Simulation summary

| formula | symmetry | system | method | remark | result |
|---|---|---|---|---|---|
| CoCuSnTi | F-43m, cubic | Bi_Sn defect, 1 of 8 replaced | GAM | - | total magnetization of the cell 1 μB; largest single-site spin moment (m_max) 0.514 μB |
| stannite-type Cu2GeHgS4 | - | Co_Hg defect, 1 of 4 replaced | WC | - | total magnetization of the cell 3.003 μB; largest single-site spin moment (m_max) 2.095 μB |
| hexagonal rubidium hexafluorogermanate | P63mc, hexagonal | neutral Rb_i defect, 36 atoms/cell | r²SCAN+D3(BJ)-ATM | doubtful | total magnetization of the cell 0.440 μB; largest single-site spin moment (m_max) 0.159 μB |
| Cs3HO8Se2 phase III | - | P_O defect (site 2 of 3), 3.12% P doping | r²SCAN | - | total magnetization of the cell 1 μB; largest single-site spin moment (m_max) 0.134 μB |
| Cs2NiP2S6 | P21/c, monoclinic | neutral V_P defect, 44 atoms/cell | r²SCAN | doubtful: two programs disagree under PBEsol | total magnetization of the cell 5 μB |
| K2CdSn | Cmcm | neutral Sn-on-Cd antisite, 32-atom cell | GGA-PBEsol | doubtful: the moment doesn't fit the electron count, so bands are partly filled on this k-mesh | total magnetization of the cell 1.142 μB; largest single-site spin moment (m_max) 0.147 μB |
| Cs2Po2Zn | C2/c, monoclinic | Al_Zn defect, 1 of 6 replaced | HISS | doubtful | total magnetization of the cell 0.500 μB; largest single-site spin moment (m_max) 0.140 μB |
| BaBiCaCuO5 | P4mm, tetragonal | Cl_O defect (4-fold site), 1 of 20 replaced | r²SCAN+D3(BJ)-ATM | doubtful | total magnetization of the cell 1.298 μB |
| ordered SnS1.6Se0.4 | P-3m1, trigonal | Br_S defect (site 3 of 4), 1 of 24 replaced | BEEF-vdW | doubtful: the moment doesn't fit the electron count, so bands are partly filled on this k-mesh | total magnetization of the cell 0.505 μB; largest single-site spin moment (m_max) 0.045 μB |
| tantala | Pmmn, orthorhombic | Cr_Ta defect, 12.5% Cr doping | r²SCAN+rVV10 | - | total magnetization of the cell 1 μB |
| Cd3ZnS3Se | Cm | Cu substituting for Zn, 1 in 4 | BEEF-vdW | doubtful: the moment doesn't fit the electron count, so bands are partly filled on this k-mesh | total magnetization of the cell 0.571 μB; largest single-site spin moment (m_max) 0.184 μB |
| Ca4BiTe2I | I4/mmm | Ge substituting for Bi, 1 in 4 | HSE | - | total magnetization of the cell 1 μB; largest single-site spin moment (m_max) 0.432 μB |
| NaBaHfNbO6 | F-43m | W substituting for Nb, 1 in 4 | mBJ | doubtful | total magnetization of the cell 0.324 μB; largest single-site spin moment (m_max) 0.083 μB |
| Cd2OS | I-42d, tetragonal | P_S defect, 25% P doping | GGA-PBEsol | doubtful: the moment doesn't fit the electron count, so bands are partly filled on this k-mesh | total magnetization of the cell 0.832 μB; largest single-site spin moment (m_max) 0.203 μB |
| β-silicon carbide | - | Re_Si defect, 1 of 27 replaced | MVS | doubtful: the moment doesn't fit the electron count, so bands are partly filled on this k-mesh | total magnetization of the cell 2.333 μB; largest single-site spin moment (m_max) 1.525 μB |
| ordered AgCl0.75Br0.25 | I-42m, tetragonal | S_Cl defect (site 2 of 2), 1 of 12 replaced | HSE | doubtful | total magnetization of the cell 1 μB; largest single-site spin moment (m_max) 0.352 μB |
| AlLiO6Si2 | C222, orthorhombic | neutral Al_i defect, 40 atoms/cell | r²SCAN+D3(BJ)-ATM | - | total magnetization of the cell 1 μB; largest single-site spin moment (m_max) 0.057 μB |
| CsBaIrH6 | F-43m | Sn substituting for Ir, 1 in 8 | GGA-PBEsol | - | total magnetization of the cell 1 μB; largest single-site spin moment (m_max) 0.020 μB |
| ordered Ge0.75Si0.25 | R3m, rhombohedral | In_Ge defect (site 1 of 6), 1 of 24 replaced | r²SCAN | doubtful | total magnetization of the cell 0.481 μB; largest single-site spin moment (m_max) 0.046 μB |
| cubic perovskite strontium metasilicate | - | Ce_Sr defect, 1 of 8 replaced | PBEsol+SOC | doubtful | total magnetization of the cell 1.401 μB; largest single-site spin moment (m_max) 1.054 μB; magnitude of the largest atomic orbital magnetic moment 0.608 μB |
| Si2N2O | Cmc21 | V substituting for Si, 1 in 16 | PBEsol+SOC | - | total magnetization of the cell 1 μB; largest single-site spin moment (m_max) 0.922 μB; magnitude of the largest atomic orbital magnetic moment 0.017 μB |
| Al4B3GaN8 | Cm, monoclinic | neutral V_Al defect (site 1 of 4), 32 atoms/cell | r²SCAN | doubtful: the cell, or its vacuum, may be too small for this result | total magnetization of the cell 1 μB; largest single-site spin moment (m_max) 0.546 μB |
| BaNi2O8P2 | R-3, rhombohedral | Sn_P defect, 1 of 8 replaced | r²SCAN | not the ground state | total magnetization of the cell 15 μB; largest single-site spin moment (m_max) 1.685 μB |
| wurtzite-derived Mg2N3P | - | B_P defect, 1 of 6 replaced | r²SCAN | - | total magnetization of the cell 1.999 μB; largest single-site spin moment (m_max) 0.473 μB |